Computed values

When AgInSc (P-6m2) is calculated with r2SCAN meta-GGA, the plasma energy ħω_p is 4.51 eV, the rms band velocity at the Fermi level is 5.19 ×10⁵ m/s, the interconnect figure of merit ρλ is 13.9 ×10⁻¹⁶ Ω m², the minimum plasma frequency is 3.71 eV, the maximum plasma energy ħω_p is 5.78 eV and the resistivity scaling figure of merit ρλ for the best axis is 9.07 ×10⁻¹⁶ Ω m².

When ordered CdGeAs1.5P0.5 (C2) is calculated with r2SCAN+rVV10 shifted to the HSE06 gap, the RI at 589 nm (13° from the c axis) is 4.51, the refractive index nb at 589 nm is 4.51 and the refractive index for 589 nm light polarised at an angle of 14° to the a-axis is 4.80.

When La2P3Rh4 (I-4m2) is calculated with r2SCAN meta-GGA, the imaginary dielectric function ε2 (interband only) at 3 eV is 13 and the imaginary dielectric function ε2 (interband only) at 5 eV is 9.7.

We ran r2SCAN meta-GGA on BiGaPt5 (P4/mmm) and found that its bare intraband plasma frequency ħω_p is 2.87 eV, its unscreened plasma energy (minimum over polarisation directions) is 2.77 eV, its lowest plasmon excitation energy is 22.44 eV, its Q_LSP (−ε′/ε″) at 633 nm is 0.17, its opaque-surface solar absorptance α_sol is 35 % and its daylight transmittance of a 10 nm film is 14 %.